CuSeO4 (space group Cmcm), +1.5% uniaxial strain along [100]
functional: PBEsol+U
calculated band gap: 0.41 eV